Calculations on Cl on O's site in Al2GeO4F2 in Pnma (site 4c at 0.03 0.25 0.28) with r2SCAN with HSE06 band edges yield an emission FWHM at room temperature for hole capture in charge state 0 of 0.88 eV.
With r2SCAN with HSE06 band edges, we obtain for a Se antisite on the Zn site in ordered ZnSe₀.₇₅S₀.₂₅ in No. 160 (Wyckoff position 3a (0, 0, 0)) (remark: further charges may be stable) an emission FWHM at room temperature for hole capture in charge state -2 of 0.45 eV.